Computed values

Task: estimate the r2SCAN+rVV10 result for cubic TiRu(110) on orthorhombic Si₂CN₄(100).
Answer: smallest cross-interface atomic separation 2.06 Å and interface dipole barrier -0.124 eV

Task: estimate the r2SCAN+rVV10 result for Fm-3m Au(111) on R-3 MgTiO3(0001) (remark: this method failed a lab check: work of separation).
Answer: work of separation W_sep 0.851 J/m²

Task: estimate the r2SCAN+rVV10 result for Fm-3m Al(111) on Pm-3m YB6(111).
Answer: work of separation W_sep 1.46 J/m², smallest cross-interface atomic separation 2.22 Å and work function of Al minus that of YB₆ -0.172 eV

Q: What does r2SCAN+rVV10 give for Cmcm TiSi2(010) on I-4 BAsO4(100), fit 2 (remark: this method failed a lab check: work of separation)?
A: The work of separation W_sep is 2.94 J/m².